| Formula | Space group | System | Functional | Remark | Result |
|---|---|---|---|---|---|
| hexagonal In3Sb2Te | P6_3/mmc, hexagonal | using the Sc3Sb2Te cell parameters | GGA-PBEsol | - | density of states within about 0.4 eV of the Fermi level 0.398 states/eV per atom |
| trigonal HfW4Se10 | P-3m1, trigonal | - | rMS-RPBEl | - | density of states within about 0.4 eV of the Fermi level 0.432 states/eV per atom |
| rhombohedral Sn2Pb9Si5 | R3m, rhombohedral | - | GGA-PBEsol | doubtful | density of states within about 0.4 eV of the Fermi level 0.480 states/eV per atom |
| SrFeRhAs2 | F222 | F222 order | r²SCAN | - | density of states within about 0.4 eV of the Fermi level 0.443 states/eV per atom; energy relative to the I-4m2 order -27.75 meV/atom |